First-principles data

| formula | space group | case | functional | remark | result |
|---|---|---|---|---|---|
| Al1 Ga1 N2 | R3m | - | AM05 | - | calculated minimum direct band gap 2.628 eV |
| Cd1 I1 Mg1 P1 | P3m1 | (0001) plane strained biaxially by +0.5% | LDA | - | E<sub>strain</sub> 0.447 meV/atom; ⟨σ<sub>∥</sub>⟩ (tension positive) 0.546 GPa |
| Ge1 O8 Si3 | P-4 | (001) plane strained biaxially by +2.4% | PBE | doubtful | hole effective mass (harmonic mean over directions) 4.104 m0 |
| O6 Pb1 Sr1 Ti2 | Pmm2 | (010) plane strained biaxially by -2.25% | CHGNet 0.3.0 (machine-learned potential) | - | E<sub>strain</sub> 5.885 meV/atom; ⟨σ<sub>∥</sub>⟩ (tension positive) -3.292 GPa |
| KBiTe2 | R-3m | - | MACE-MPA-0 (machine-learned potential) | - | atomic volume 38 Å3/atom |
| Ga2 Mg1 O4 | R3m | - | GFN1-xTB (tight binding) | - | atomic volume 11 Å3/atom |
| PtNiAl2 | P4/mmm | +2.25% shear strain between [010] and [001] | PBEsol | - | nearest-neighbor distance averaged over all atoms 2.518 Å; minimum first-shell coordination distance d<sub>min</sub> of Ni 2.486 Å; maximum first-shell bond length around nickel 2.524 Å |
| In2 Lu1 Pt1 | P4/mmm | - | PBEsol | - | calculated bandgap energy 0.0 eV |
| Au1 Co1 Ge2 | Pmn2<sub>1</sub> | [100] axis strained by -4.5%, remaining dimensions unchanged | PBE | - | nearest-neighbor distance averaged over all atoms 2.421 Å; minimum first-shell coordination distance d<sub>min</sub> of Au 2.463 Å; maximum first-shell bond length around gold 3.112 Å |
| Pb2TiSnO6 | Fm-3m | - | r2SCAN+rVV10 | - | effective mass of electrons 0.31 m0 |
| Ag5 Cu1 Sn2 | Pm | - | PBE | - | E<sub>f</sub> 0.0 eV per atom |
| C2 Si5 Sn1 | Cm | (001) plane strained biaxially by -3% | MACE-MPA-0 (machine-learned potential) | - | E<sub>strain</sub> 13.09 meV/atom; ⟨σ<sub>∥</sub>⟩ (tension positive) -4.253 GPa |
| Au1 Hg1 Sn8 | C222 | - | r2SCAN | doubtful | density of states at the Fermi energy 0.308 states/eV per atom |
| thortveitite-type In<sub>2</sub>Si<sub>2</sub>O<sub>7</sub> | - | +3% equibiaxial strain in (100), other strain components zero | LDA | - | ⟨σ<sub>∥</sub>⟩ (tension positive) 9.934 GPa |
| Co9 Nb1 Ta2 | P-3m1 | +3% axial strain in the [11-20] direction | r2SCAN | - | atomic volume 12 Å3/atom |
| Cd1 Hg4 Te5 | I-4m2 | - | PBE | - | lattice parameter along the a axis 4.718 Å; lattice constant c 33.04 Å; density ρ 7.011 g/cm3; nearest-neighbor distance averaged over all atoms 2.878 Å; minimum first-shell coordination distance d<sub>min</sub> of Cd 2.871 Å; maximum first-shell bond length around cadmium 2.871 Å |
| RuPtPdNi | Pmmm | on the lattice of FePtPdNi | PBEsol | - | density of electronic states g(E) within roughly 0.2 eV on either side of the Fermi level 1.508 states/eV per atom; mean Fermi velocity ⟨v<sub>F</sub>⟩ 2.865 10⁵ m/s; maximum spin magnetic moment on a single atom 0.000 μ_B |
| As1 O8 Ta1 Y2 | Cm | (100) plane strained biaxially by -1% | PBE | - | lattice parameter along the a axis 14.95 Å; b lattice parameter 3.768 Å; lattice constant c 5.268 Å; density ρ 6.296 g/cm3; nearest-neighbor distance averaged over all atoms 1.948 Å; minimum first-shell coordination distance d<sub>min</sub> of O 1.743 Å |
| Li1 Na2 O4 Sb1 | P-6m2 | (0001) plane strained biaxially by -1% | PBEsol | - | lowest zone-centre optic mode frequency (negative when imaginary) 105.4 cm⁻¹ |
| Cu1 Rh1 | Cmmm | pressurized to 3 GPa | WC | - | density of electronic states g(E) within roughly 0.2 eV on either side of the Fermi level 1.241 states/eV per atom; mean Fermi velocity ⟨v<sub>F</sub>⟩ 3.518 10⁵ m/s |
| Ca1 O6 Sr1 Ti2 | Pmm2 | - | PBEsol0 | - | calculated bandgap energy 4.3 eV |
| MoPtTe4 | P2/m | - | LDA (VWN) | - | density of electronic states g(E) within roughly 0.2 eV on either side of the Fermi level 0.676 states/eV per atom |
| C1 Ge2 Pb2 Sn1 | I-4m2 | - | AM05 | doubtful: it includes the strain energy of another functional's geometry | E<sub>f</sub> 0.7 eV per atom |
| MoWO6 | P4mm | -2.4% biaxial strain in the (001) plane | SevenNet-0 (machine-learned potential) | without LO-TO splitting | ω<sub>max</sub>(Γ) 1034 cm⁻¹ |